Calculated properties

Compound, Space group, System, Theory, Remark, Result
an O vacancy holding two H in amorphous In-Zn oxide (In:Zn = 1:2), -, mean over sites, DD-PBE0, a learned potential made the glass; not checked against measurements, trap depth Ec − Et (2+/0) -0.46 eV; EC − ε(+2/0) after any downhill hop in each charge state -0.44 eV
"bond-breaking step CO2* → CO* + O* on oxygen-precovered molybdenum (110), 6.2 O nm⁻²", -, 1.12 nm² of surface per periodic cell, r²SCAN+rVV10//rev-vdW-DF2, "the same calculation in rev-vdW-DF2 missed its lab check on clean surfaces' barriers; the layer rearranges into a higher form than its reference, and a lower one may exist", "ETS − EIS, with the adsorbed reactant as initial state 0.30 eV; activation energy of the reverse reaction from the separately adsorbed products 1.87 eV; transition-state energy relative to that on the clean surface, both referenced to the gas phase 0.63 eV"
"germanium dangling bond with two Si back-bonds and one Ge back-bond near the SiO2/Si0.25Ge0.75(001) interface, Si0.25Ge0.75 relaxed", -, "1.4 Å into the Si0.25Ge0.75 from interface 1, total charge 0, reaction: Ge• + H2O → Ge-OH + H", RPBE + transition-state theory with a kT/h prefactor, "one path at one site in one model; the released atom ends up bonded, not free; not checked against measurements", "order of magnitude, log10(k/s⁻¹), of the forward rate with zero-point vibrational energy correction at 125 °C -1.4; order of magnitude, log10(k/s⁻¹), of the forward rate with zero-point vibrational energy correction at 400 °C 4.7; log10 kr (s⁻¹, ZPE-corrected, T = 125 °C) 4.0; log10 kr (s⁻¹, ZPE-corrected, T = 400 °C) 7.9"
gaseous Rh(NH2)⁺, -, "quartet, cation of: amidorhodium", ωB97X-D3(BJ), -, stockholder (Hirshfeld) charge on Rh 0.81 e; Hirshfeld group charge q(NH2) of the amido ligand 0.19 e; Hirshfeld Nα − Nβ for the Rh atom 2.23; sum of Hirshfeld atomic spin populations over the amido ligand 0.77
amorphous In-Ga-Zn oxide (In:Ga:Zn = 3:2:1), -, "In atom (neighbours O at 2.02, 2.07, 2.17, 2.22, 2.35 and 2.49 Å; nearest metal In at 3.09 Å; 2.64 Å from the defect) at interstitial H (charge +1; as a hydroxyl; nearest metals Ga at 2.4 Å, In at 2.6 Å, In at 2.9 Å, In at 2.9 Å and In at 3.1 Å)", HSE06 on r²SCAN geometries, "such values missed their lab check, which had only other elements; a learned potential made the glass; includes a lasting rearrangement of the glass; the sign means little, as η is near 1", C_Q(¹¹⁵In) 383 MHz; EFG asymmetry parameter η 0.98
gas-phase silylation reaction TiF4 + SiHCl3 → Ti(SiCl3)F3 + HF, -, -, transition-state theory with Eckart tunneling on ωB97M-V//ωB97X-D3(BJ), not checked against measurements, log10 of the high-pressure-limit rate constant (cm³ molecule⁻¹ s⁻¹) at 100 °C -45.2; log10 of the high-pressure-limit rate constant (cm³ molecule⁻¹ s⁻¹) at 200 °C -38.7; log10 of the high-pressure-limit rate constant (cm³ molecule⁻¹ s⁻¹) at 300 °C -34.4; log10 of the high-pressure-limit rate constant (cm³ molecule⁻¹ s⁻¹) at 400 °C -31.3
a-InGaZnO4:O_i, -, "at a site where it rests at charge 0 as a peroxide ion, with O bonded to Ga at 2.05 Å, and O bonded to In at 2.15 Å, In at 2.21 Å, In at 2.65 Å, Fermi level at the conduction band minimum, against ½O2", HISS, "a learned potential made the glass; not checked against measurements, and a related check on crystals missed; a single hole may be bound too weakly; one site in one model", "defect formation energy, q = -1 0.24 eV"
Pt in place of one Ti atom 4.0 Å below the Al-terminated Al3Ti(110) surface, -, -, rev-vdW-DF2, -, Pt z-coordinate relative to the top atoms of the clean slab (positive towards vacuum) -4.06 angstrom; off-site displacement of Pt 0.03 angstrom; minimum Pt–Al interatomic distance 2.65 angstrom; Bader effective charge of Pt -2.51 e; max. host atom displacement 0.08 angstrom
Cl substituting for Si at the coincidence interface of tetragonal WSi2(110) with N-terminated TiN(111), -, "one solute atom per 0.71 nm², matched at 4:9 surface cells, rotated by 0.2°, TiN strained by 1.2% and 0.4%", PBEsol, "the same calculation in r2SCAN missed its lab check; an idealized interface, with no sites tried inside the TiN", "Rice-Wang change in cleavage work per impurity atom (negative when embrittling), impurity left on the WSi2 side of the cleaved interface -3.64 eV"
4H-CSi, -, "In(Si) defect, 2b site, CN = 4 (C), d_avg = 1.89 Å", r2SCAN, -, minimum In–C interatomic distance in charge state -1 2.11 angstrom; off-center displacement of In (charge state -1) 0.01 angstrom
"atomic F adsorbed on chlorinated α-Al2O3(0001), with 5.1 terminal Cl and 5.1 bridging OH per nm²", -, coverage 0.73 per nm², r²SCAN+rVV10, "not checked against measurements; distant slab atoms move, so it may depend on the cell's size; at best metastable, as a reacted form is lower in r2SCAN+rVV10", "adsorption energy, negative when adsorption is favourable -2.09 eV; energy of adsorption from half an isolated F2 molecule -1.23 eV"
amorphous Ga-Zn oxide (Ga:Zn = 2:1), -, "Zn atom (neighbours O at 1.91, 1.93, 2.06 and 2.11 Å; nearest metal Zn at 2.74 Å; 3.86 Å from the defect) at an O vacancy (charge +2; the missing O was bonded to 1 Ga and 2 Zn; nearest metals Ga at 1.9 Å, Zn at 2.9 Å, Ga at 2.9 Å, Zn at 3.0 Å and Zn at 3.1 Å)", LAK ΔSCF on r²SCAN geometries, "not checked against measurements; a learned potential made the glass; without the cell's charged background, about 0.2 eV higher per unit of positive charge", ΔEB(Zn 2p) with respect to the pristine-film Zn average 0.21 eV
Ta(CH3)Cl/ε-TaN(10-11) (N-terminated surface), -, -, RPBE//rev-vdW-DF2, the same calculation in rev-vdW-DF2 missed its lab check, formation energy w.r.t. Ta(s) + CH4(g) + HCl(g) + H2(g) -1.02 eV
H replacing O in the Ti3AlC(001)/m-HfO2(001)/Ti3AlC(001) MIM stack, -, "within the monoclinic HfO2 layer, d = 8.7 Å from the electrode's outermost plane, interface 1, 3 Hf neighbours, 7.5×10¹³ cm^-2", r2SCAN, one site in one model; far spins add noise; not checked against measurements, "E_form (EF = electrode Fermi level, μ referenced to molecular H2 and O2) 5.94 eV"
CTa, Fm-3m, "randomly distributed N_C substitutional defects, c = 5.8/100 per lattice site, or 12% relative to C sites only", r²SCAN on PBEsol geometries, -, rough proportion of the projected density of states (PDOS) at the Fermi energy due to tantalum 86 %; rough proportion of the projected density of states (PDOS) at the Fermi energy due to carbon 12 %; rough proportion of the projected density of states (PDOS) at the Fermi energy due to nitrogen 2 %
AlPd, P213, Pd–Al vacancy pair, RPBE, the same calculation in r2SCAN missed its lab check on diffusion in compounds, effective defect formation energy in the stoichiometric compound at 300 °C 2.86 eV